DFT results

Ca2ZnO3 (Immm) by MACE-MPA-0 (machine-learned potential) (remark: without LO-TO splitting) => highest zone-center phonon frequency 448 cm⁻¹
Mo2VS6 (C2/m) by HSE06 (remark: doubtful: the run may have ended in a false, metastable or unconverged electronic or spin state) => net magnetic moment 0.02 μB per atom
cubic ZnO2, -1.5% uniaxial strain along [111] by HSE06+BSE => binding energy of the lowest direct exciton 1.110 eV, energy of the lowest bright exciton 3.509 eV, refractive index at 589 nm with excitons 1.910
Ca3SbBrCl2 (P4/mmm, No. 123) by PET-MAD-S 1.6+D3(BJ) (machine-learned potential) => shear modulus (Hill average) 24.12 GPa, Young's modulus (Hill average) 58.58 GPa, elastic constant C11 83.20 GPa, elastic constant C12 8.25 GPa, elastic constant C13 9.31 GPa, elastic constant C33 87.30 GPa